DFT results

## Bi3Te4, I_{Te} center (6-fold site) in a sheet, 6.25% I
vdW-DF-C09 results
work function: 4.45 eV

## WAs2 (No. 12), (010) face, 4.9 Å film
r²SCAN results
work function: 4.88 eV

## BaAgZn2 (R3m), (11-20) surface, 9.0 Å film
HISS results
work function: 3.01 eV

## Sc2MgN (No. 194), (11-20) face, 4.8 Å film
HSEsol results
work function: 3.28 eV

## Al5CuMn4 (No. 123), (110) face, 3.9 Å film
r²SCAN results
remark: doubtful
work function: 4.36 eV

## MgAg3In3, (0001) film, about 11 Å thick (on the ordered crystal's own axes)
LDA results
work function: 4.39 eV

## PdNb3, (010) slab, about 9 Å thick ({110} on the underlying cubic axes), with Zr for the outermost Nb
rev-vdW-DF2 results
work function: 4.39 eV

## CoTi2Si2 (P4/mbm), (100) surface, 11.8 Å film
HSEsol results
work function: 4.06 eV